Formula & Space group & System & Functional & ⁶⁹Ga quadrupolar coupling constant C$_{Q}$ [MHz] & Integrated spin magnetization in the atom's Voronoi volume [electrons] \\
\hline
wurtzite GaN & P63mc & Mn on Ga's site next to Sc on Ga's site, charge -1, spin 5/2, about Cs symmetry, nucleus: Ga with 4 N at 1.91 to 1.97 Å, 3.17 Å from the atom with the most spin & PBEsol on HSE06 geometries & -11.7 & 0.011 \\